Simulation summary

RPBE predicts that diffusion of zirconium along the Σ5 (310)[001] symmetrical tilt grain boundary in body-centered cubic molybdenum (remark: the same calculation in r2SCAN missed its lab check; may depend on the cell's width) has a Zr interstitial(cy) migration barrier along [001] of 0.90 eV and a Zr interstitial(cy) migration barrier along [1-30] of 2.61 eV.